First-principles data

beta-MoGe2 (I4/mmm) | DFT-r2SCAN | unit cell dimension a: 3.319 Å | lattice constant c: 8.190 Å | ρ_calc: 8.877 g/cm³ | ⟨dNN⟩: 2.663 Å | minimum distance between any two atoms: 2.648 Å; vs lab value: a = 3.313, c = 8.195 Å (β, X-ray diffraction), density 8.91 g/cm³ (β, MoSi2 type, X-ray)
(100)-oriented Co5Fe4 surface (I4/mmm, tetragonal), 8.4 Å film | DFT-PBEsol | work function Φ: 4.15 eV
SmB2C2 (P4/mbm) | DFT-r2SCAN | net magnetization: 1.12 μ_B/atom
(10-10)-oriented Zr2N surface (P-3m1, trigonal), 11.3 Å film | PET-OMat-S (machine-learned potential) | surface energy σ: 1.87 J m⁻²
Ag7CuRh6 (Amm2, orthorhombic) | DFT-r2SCAN | calculated electronic band gap: 0.00 eV
Al5In2As7 (R3m, rhombohedral), point defect Zn(In) (site 1 of 2), 1 in 6 | DFT-r2SCAN | unit cell dimension a: 4.072 Å | lattice constant c: 70.42 Å | avg. dopant–NN distance (4 neighbors): 2.439 Å | lattice volume change on a per-atom basis: -1.297 %
Ag2Pd7, (10-11) film, about 11 Å thick ({311} on the underlying cubic axes), with Li for the outermost Ag | DFT-r2SCAN | electronic density of states near the Fermi level (within about 0.2 eV): 1.241 states/eV per atom
(100)-oriented Rb5Cl4I surface (C2/m, monoclinic), 13.6 Å film | DFT-HSE06 | calculated smallest valence-to-conduction band gap at the same k-point: 4.064 eV
Cd6Pb2S3Se5 (Cm, monoclinic), point defect Te(S) (site 2 of 3), 1 in 6 | DFT-PBEsol | unit cell dimension a: 29.17 Å | b lattice parameter: 4.352 Å | lattice constant c: 7.665 Å | avg. dopant–NN distance (4 neighbors): 2.801 Å | lattice volume change on a per-atom basis: 2.107 %
Al3B5N5P3 (Cm, monoclinic) | HSEsol | electron effective mass m*: 0.86 m_e
TiNb2Ru3 (P-3m1), (11-20) surface, 6.6 Å film | DFT-r2SCAN | surface energy σ: 2.17 J m⁻²
Fe2PVO7, (010) film, about 8 Å thick ({11-20} on the underlying hexagonal axes), with S for the outermost O | DFT-PBEsol (remark: doubtful: the gap is so narrow that the bands may be crossed or inverted) | calculated electronic band gap: 0.13 eV
AuK2Br4 (P4/mmm, tetragonal), neutral point defect V(Au), 28-atom cell | PBEsol+D3(BJ) | electronic density of states near the Fermi level (within about 0.4 eV): 0.241 states/eV per atom
Al2TaTi3C2 (P3m1, trigonal), point defect Ag(Ti) (site 2 of 3), 1 in 12 | SOGGA (remark: doubtful: it includes the strain energy of another functional's geometry) | energy of substitution: 3.94 eV
NbScO4 (C2/c, monoclinic) | vdW-DF2 | electron effective mass m*: 1.42 m_e
ZrNiF6 (R-3, rhombohedral), neutral point defect V(Ni), 32-atom cell | DFT-r2SCAN | greatest distance moved by any host atom: 0.305 Å